Simulation summary

amorphous InGaZnO4, Zn atom (bonded to 3 O; to 4 O without the defect; 1.70 Å from the defect) at an O vacancy holding one H (charge -1; as H on metal; the missing O was bonded to 3 In and 1 Zn; nearest metals Zn at 1.5 Å, Zn at 1.7 Å, Zn at 1.8 Å, Zn at 2.4 Å and Zn at 3.2 Å)
functional: HSE06 on r2SCAN geometries
remark: such values missed their lab check; a learned potential made the glass; metals trap two of the electrons, and in HSE06 such forms are almost never as stable as charge +1; includes a lasting rearrangement of the glass
⁶⁷Zn quadrupolar coupling constant C_Q: 16.8 MHz